CuTaS₃ (Pnma), biaxially strained by -1.2% in the (001) plane by DFT-PBEsol → d_max from S to its first coordination shell 2.678 Å, lattice strain Δd/d0 of the (001) planes 1.075 %
GeC₅Si₂ (Cm), uniaxially strained by -1% along [100] by MACE-MPA-0 (machine-learned potential) → E_strain 1.386 meV per atom, uniaxial stress (tension positive) -4.637 GPa
ordered Ge₀.₁₂₅Si₀.₈₇₅C (P3m1), uniaxially strained by +2% along [0001] by rVV10 (remark: doubtful: the result may have an error that comes from the set-up or the analysis) → effective mass of electrons 0.37 m0
CrFeIr₄Ge₂ (R3̄m) by DFT-r2SCAN → electronic DOS in a window of about ±0.2 eV centered on the Fermi energy 0.641 states/eV per atom, DOS spin polarization near EF 17.36 %, max. atomic spin moment ms 3.313 Bohr magnetons